DFT results

One impact of a neutral 15 eV Ar atom on amorphous Al₂O₃ with no surface termination (θ = 0°, impact point 0.1 Å from the topmost atom, O, trajectory 0.10 Å from top-level O and 1.49 Å from Al lying 0.5 Å beneath the top, T = 0 K) was studied in r²SCAN molecular dynamics (remark: one trajectory, not a mean; a learned potential made the glass), where its Ar projectile depth at deepest penetration (from the topmost host atom, positive downward) equals -0.46 angstrom, its closest approach d_min of the incident particle to any Al atom equals 2.18 angstrom and its closest approach d_min of the incident particle to any O atom equals 1.78 angstrom.
Within r²SCAN+rVV10, the band of the O-H stretch of hydrogen-bonded OH bonded to Hf and Si (one mode per cell) at the reacting site after the step Hf-O-H* + InMe3 → Hf-O-InMe2* + CH4 (earlier: HfCl4 binds at O-H and loses Cl as HCl, then H2O replaces the grafted group's Cl with OH, releasing HCl (three times)) on alpha-cristobalite SiO₂ (101) surface carrying 4.9 × 10¹⁴ single silanols/cm² (1.6 nm² supercell) (remark: such values missed their lab check in r2SCAN+rVV10; the product may have lower forms) is found to have an ω_harm of 3617 cm^-1 and a harmonic frequency with H replaced by D of 2632 cm^-1.
Within r²SCAN+rVV10, a C atom (in C2H2; bonded to H and C, and to Si of the surface) of reacted C2H2 (turned into C2H2Cl (with Cl from the slab, on Si)) on chlorine-passivated Si(100)-2×1 surface with a single Cl on every dimer atom (surface concentration Γ = 0.85 nm⁻²) (remark: other products may be lower) is found to have a C–H bond length of 1.09 angstrom, a d_C-C of 1.33 angstrom, a length of the C-Si bond to the substrate of 1.85 angstrom and a z coordinate relative to the highest non-hydrogen atom of the slab without adsorbate of -0.1 angstrom.
Within DFT-r2SCAN, substitutional In on the Ta site in amorphous Ta₇₅Si₂₅ (site average) (remark: a learned potential made the glass) is found to have a Bader charge on the In atom of -0.28 e, a VB(In) of 18.2 Å^3, an In magmom of 0 μ_B and a dNN of In of 2.59 angstrom.
inward diffusion of H at the Mo/Si-terminated tetragonal MoSi2(110) surface (the most weakly bound atom of an adsorbed layer of 9.3 H atoms/nm² (5 per cell), with the others left on the surface, from its most stable site up to 2.15 Å deep to that 2.15 to 4.3 Å deep) was studied in RPBE on rescaled rev-vdW-DF2 geometries (remark: not checked against measurements), where its overall electronic energy barrier (w/o ZPVE) equals 0.59 eV.
Within r²SCAN-D4//ωB97X-D3(BJ), dissociative electron attachment to PdF(hexafluoroacetylacetonate) in the gas phase, giving PdF + the hexafluoroacetylacetonate anion (hfac: hexafluoroacetylacetonato) (remark: not checked against measurements) is found to have a thermochemical onset at 0 K of -0.74 eV.
Mn at the Rh position (Mn_Rh) in RhSi (#62) (chemical-potential range limited by precipitation of the pure elements or by vacancies forming spontaneously, without other compounds as competing phases) was studied in PBEsol on r²SCAN geometries (remark: not checked against measurements), where its heat of solution of bulk manganese at the Rh-rich limit equals 1.36 eV and its heat of solution of bulk manganese at the Si-rich limit equals -0.41 eV.
The ligand transfer F* + BCl3 → Cl* + BFCl2, which hands Cl to a top Al atom (originally bonded to 6 F) on alpha-AlF₃ (011̄2), 6-fold coordinated site (surface unit cell of 1.92 nm²) was studied in rev-vdW-DF2//r²SCAN+rVV10 (remark: not checked against measurements), where its reactant adsorption energy before reaction (negative means binding) equals -0.80 eV, its reaction energy from the separated reactants to the separated products equals -0.21 eV, its final-state energy before desorption, relative to the separated reactants equals -0.63 eV and its ΔE_des of the gaseous product equals 0.42 eV.
Within DFT-PBEsol, perovskite SrTiO3 with 1 Nd for Sr and 1 Al for Ti in 8 formula units (one quasi-random cell, stress-free, space group P1, pseudocubic axes a ≤ b ≤ c) (remark: the same calculation in r2SCAN+rVV10 missed its lab check; the cell is polar, so this may be a frozen ferroelectric's response; omits the quantum motion that keeps real SrTiO3 non-polar) is found to have a soft-mode frequency along the a axis of 68 cm^-1, a soft-mode frequency along the b axis of 62 cm^-1, a c-axis soft-mode frequency of 62 cm^-1, a soft-mode fraction of the ionic dielectric constant along a of 0.73, a soft-mode fraction of the ionic dielectric constant along b of 0.10 and a soft-mode fraction of the ionic dielectric constant along c of 0.14.
Within PBEsol ΔSCF on r²SCAN+rVV10 geometries, a Zr atom (in C7H12NOZr; bonded to O, N and 5 C, and to 2 O of the surface) of the adsorbed product of the step O-Zr(C5H5)(NMe2)2* + H2O → O-Zr(C5H5)(NMe2)(OH)* + HNMe2 (earlier: ZrCp(NMe2)3 binds at O-H and loses NMe2 as HNMe2) on amorphous InGaZnO4 with 6.9 OH per nm² (coverage 0.86 per nm²) (remark: its lab check passed, but had no case like this; one small patch, and a learned potential made the glass; the surface is metastable, as it has a lower form; its calibration, in a metal, may not carry over; the product may have lower forms; less sure for a transition metal in a compound) is found to have a Zr 3d5/2 BE (vs. E_vac of the adsorbate-free surface, one-point calibration to experiment) of 185.66 eV.
a short-circuited Ir(111)/wurtzite Al₀.₈₆Sc₀.₁₄N(0001)/Ir(111) capacitor (8-cation-layer monodomain film, zigzag-chain ordering of the minority cation, abrupt interfaces, face-centered cubic iridium strained to match) was studied in LDA on r²SCAN+rVV10 geometries (remark: not checked against measurements), where its electric field across the film thickness (negative when opposing the polarisation) equals 1.6 MV/cm.
Within DFT-HSE06, the Ga–N complex (Ga_Zr–N_O) in monoclinic O₂Zr (#14) (charge -1, spin 1/2, on the O site with 3 Zr at a mean 2.09 Å, about C1 symmetry, nucleus: Zr with 6 O at 2.05 to 2.30 Å and 1 N at 2.21 Å, 2.21 Å from the atom with the most spin) (remark: this charge is never the stable one; the isotropic part lacks core polarization) is found to have a ⁹¹Zr anisotropic hyperfine coupling constant b (A∥ = a + 2b) of 0.59 MHz.
Within PBEsol + Kubo-Greenwood, a random distribution of S on the Al sublattice of Al (#225) (5.8 defects per 100 lattice sites, static lattice, directionally averaged) (remark: many defects may have changed form on relaxing) is found to have a residual resistivity ρ0 of 22.2 μΩ·cm and a specific residual resistivity of the defects ρ0/c of 3.8 μΩ cm per % of sites.
A random distribution of Ag on the Al sublattice of Al₃Sc (#221) (Al-site fraction 16%, overall site fraction 12.0/100, no phonons, direction-averaged) was studied in LDA + Kubo-Greenwood on PBEsol geometries, where its residual resistivity ρ0 equals 63.9 μΩ·cm and its specific residual resistivity of the defects ρ0/c equals 5.3 μΩ cm per % of sites.
Within r²SCAN+rVV10, Hf₀.₅Zr₀.₅O₂ (polar orthorhombic Pca2₁) doped with Zn on 3.12% of the cation sublattice and charge-balanced by vacancies on 1.56% of O sites (Zr₁₆Hf₁₅ZnO₆₃ SQS (one configuration), (111) film, in-plane strain +2% biaxial, single domain, long axis labelled 1, polarization axis labelled 3 with its sense taken from the fluorite parent) (remark: not checked against measurements) is found to have a substrate-clamped piezoelectric constant d33,f in the out-of-plane direction of 0.22 pm/V.
An N atom (bonded to 2 C and Si) of intact adsorbed SiMe2(NMe2)2 on bare In0.5Ga0.5As(110) (coverage 0.69 per nm²) was studied in PBEsol ΔSCF on r²SCAN+rVV10 geometries (remark: not checked against measurements; the alloy is an ordered stand-in), where its N 1s BE shift referenced to N attached to 2 C and one Si in BDMADMS vapor equals -0.03 eV.